crystal; symmetry; functional; remark; formation energy from the elements [eV atom⁻¹]; lab value
ordered InP₀.₂₅Sb₀.₇₅; No. 156; r2SCAN meta-GGA; -; -0.22; -
Sc₆InN₇; No. 71; WC; doubtful: it includes the strain energy of another functional's geometry; -1.99; -
CuInPbTe3Se; P1; optB88-vdW; doubtful: it includes the strain energy of another functional's geometry; -0.16; -
disodium tellurate (Na₂TeO₄); No. 139; r2SCAN meta-GGA; -; -1.53; Na2TeO4 (phase not stated): formation enthalpy -313 kcal/mol, or -1.94 eV/atom (298 K)
Hf₂TiN; No. 71; rVV10; doubtful: it includes the strain energy of another functional's geometry; -0.93; -
LaY₂Cu; No. 123; SevenNet-0 (machine-learned potential); -; -0.10; -
PtAg; No. 187; MS2; -; -0.02; -
Co₄HfZrGe₄; No. 65; HSE06 hybrid DFT; -; -0.30; -
TiMo₃B₄; No. 25; HSE06 hybrid DFT; -; -0.73; -
LaIrCu; No. 187; HSE06 hybrid DFT; doubtful: it includes the strain energy of another functional's geometry; -0.39; -
YPd₂Ag₄; No. 139; r2SCAN meta-GGA; -; -0.24; -
SrIn₂Se₄; No. 97; PET-OMat-S (machine-learned potential); -; -0.96; -
Ca₃SeSiC₂; No. 65; TPSS; doubtful: it includes the strain energy of another functional's geometry; -0.34; -
CoNiAg₄; No. 123; r2SCAN meta-GGA; -; 0.28; -
Mo₂InC; No. 160; r2SCAN+SOC; -; -0.05; -
SrPd2Al; Pmmn; r2SCAN+rVV10; doubtful: it includes the strain energy of another functional's geometry; -0.76; -
ordered Zn₀.₅Cd₀.₅Sb₂; No. 7; r2SCAN+rVV10; doubtful: it includes the strain energy of another functional's geometry; -0.02; -
NiRhPt4Al6; I4/mmm; BEEF-vdW; -; -0.88; -
TiIr; No. 62; PET-OMat-S (machine-learned potential); -; -0.82; -
Sc₂PdAg; No. 225; r2SCAN meta-GGA; -; -0.60; -
Pt₂Si₂SO₅; No. 8; DFT-LDA; doubtful: it includes the strain energy of another functional's geometry; -1.50; -
In₂Al₃As₃P₂; No. 160; PET-OMat-S (machine-learned potential); -; -0.39; -
ordered Sc₂Te₂.₅Se₀.₅; No. 5; OFR2; -; -1.38; -
SrAu₂ZnSn; No. 119; HSE06 hybrid DFT; -; -0.52; -